AuBi2Mg6 (P-62m, no. 189); PET-OMat-S (machine-learned potential); bulk modulus 45 GPa
Fe5RuSi3Ti3 (Imm2, no. 44); DFT-PBEsol; bulk modulus 252 GPa